Computed values

copper(I) iodide (space group F-43m), under (111)[11-2] shear, all other stress components relaxed
functional: r2SCAN
strain energy (at 1.4% shear strain): 0.2 meV/atom
strain energy (at 3.5% shear strain): 1.2 meV/atom
strain energy (at 7% shear strain): 4.5 meV/atom
strain energy (at 10.5% shear strain): 9.9 meV/atom
strain energy (at 14% shear strain): 16.9 meV/atom
strain energy (at 17.5% shear strain): 25.5 meV/atom

zirconium (space group P6_3/mmc), under (10-10)[-12-10] shear, all other stress components relaxed
functional: r2SCAN
strain energy (at 1.4% shear strain): 0.6 meV/atom
strain energy (at 3.5% shear strain): 3.9 meV/atom
strain energy (at 5.2% shear strain): 8.8 meV/atom
strain energy (at 6.1% shear strain): 11.8 meV/atom
strain energy (at 7% shear strain): 15.3 meV/atom
strain energy (at 7.9% shear strain): 19.0 meV/atom